When AlGaCaSe3Te [P1, No. 1] is calculated with r2SCAN, the E_f is -1.1 eV per atom.

We ran TM on Mo3NbSSe7 [Pm, No. 6] and found that its density of states N(E) averaged over approximately EF ± 0.4 eV is 0.314 states/eV per atom.

When C6H4ClNO [P21, No. 4] ((100) plane strained biaxially by +2%) is calculated with r2SCAN+D3(BJ) (remark: doubtful), the orientationally averaged effective hole mass (harmonic average) is 3.594 mₑ.

We ran LDA on RbKCdO2 [I4mm] (remark: doubtful: it includes the strain energy of another functional's geometry) and found that its E_f is -1.3 eV per atom.

We ran WC on Hg3Mg2Te5 [R-3m] (remark: doubtful: the k-mesh, or the interpolation on it, may be too coarse) and found that its density of states N(E) averaged over approximately EF ± 0.2 eV is 0.415 states/eV per atom.

When NbIrCu4 [F-43m] is calculated with PBEsol, the E_f is -0.1 eV per atom.

When CuLa4O7 [C2/m, No. 12] (pressurized to 10 GPa) is calculated with PBEsol, the V/N is 14 Å³ per atom.

When CoPd2Mn [I4/mmm, No. 139] is calculated with r2SCAN, the net magnetization is 1.6 μB per atom.